TaRhAu2 in I-4m2 was studied in r²SCAN, where its real dielectric function ε_1(633 nm) equals 16 and its imaginary part of the dielectric function at 633 nm equals 24.
NiPdPtAl in Pmmm was studied in r²SCAN, where its spectral extent of optical hyperbolicity equals 0.00 eV and its mean interband ε″ (800–2500 nm) equals 36.